DFT results

cubic Sn$_4$P$_3$S (Pm$\bar{3}$m)
functional: the RPA on the rivals' mixture (on r2SCAN's orbitals)
energy above the rivals' mixture by the RPA: 45 meV per atom